DFT results

1. CaCu₂Si (space group No. 166): PBEsol volume 17.6 Å³ per atom
2. Ru, magnesium on a lattice site, 1 in 36: PBEsol density of states within about 0.4 eV of the Fermi energy 0.824 states/eV per atom
3. AlAs₃Ga₅P₃ (space group No. 156), neutral arsenic-site vacancy (site 1 of 3), 36-atom cell: HSE06 calculated ε(lowest unoccupied) − ε(highest occupied) 0.000 eV, largest on-site spin moment 0.127 Bohr magnetons
4. ordered PbS₀.₆Se₀.₄ (space group No. 12): PBEsol Debye temperature ΘD from the average sound velocity 219.8 K
5. MgN₄Sc₂Sn (space group No. 25), neutral scandium-site vacancy (site 2 of 2), 32-atom cell, from the pure elements: MACE-MPA-0 (machine-learned potential) formation energy E_f 7.85 eV
6. Ge₂Mg₂SrZn₂ (space group No. 166), indium dopant on a germanium site, 1 in 8: PBEsol ΔE_sub 0.10 eV
7. Li2TlAsSeS3 (space group Cm): PBEsol compression modulus 29 GPa
8. Co₂FeNi₂ (space group No. 166): SevenNet-l3i5 (machine-learned potential) second-order elastic constant C44 73.69 GPa, ν_VRH 0.288, longitudinal sound speed in the polycrystalline material 5.550 km/s, transverse sound velocity vt of the polycrystalline aggregate 3.030 km/s, Debye temperature ΘD from the average sound velocity 451.8 K
9. CuIr₃La₂P₄ (space group No. 115), neutral lanthanum-site vacancy, 30-atom cell, from the pure elements: rev-vdW-DF2 (remark: doubtful: it includes the strain energy of another functional's geometry) formation energy E_f 4.96 eV
10. AlAs₃Ga₂ (space group No. 146), germanium dopant on an aluminum site (site 1 of 2), 1 in 8: PBEsol (remark: doubtful) ΔE_sub 1.50 eV
11. CuAsSe2, (100) film, about 8 Å thick (on the ordered crystal's own axes), with Sb for the outermost As: PBEsol electron affinity χ 4.32 eV
12. MoS₃SeW (space group No. 164), phosphorus dopant on a selenium site, 1 in 6: SCAN+rVV10 (remark: doubtful: it includes the strain energy of another functional's geometry) ΔE_sub 1.33 eV